Calculated properties

transition-state theory on optB88-vdW//r2SCAN+rVV10 (no better than guessing on published processes) run on clean TiN(100) versus amorphous SiO2 with a surface OH density of 4.1 per nm², initial uptake of WCl5 after the inhibitor acetylacetone (enol) (100 Pa; a layer with a one-molecule gap in each cell wherever it stays), P_prec = 10 Pa (remark: r2SCAN+rVV10 missed its lab check on sticking probabilities; first steps on ideal surfaces, not a film's selectivity; one patch of a glass that a learned potential made; the slab has a lower form; this approach missed its lab check on selectivity; uptake on TiN(100) may be too high) finished: log10 of the uptake rate on TiN(100) over that on SiO2 (250 °C) = 0.1, log10 of the uptake rate on TiN(100) over that on SiO2 (400 °C) = 0.7, log10 of the uptake rate on TiN(100) over that on SiO2 (550 °C) = 1.2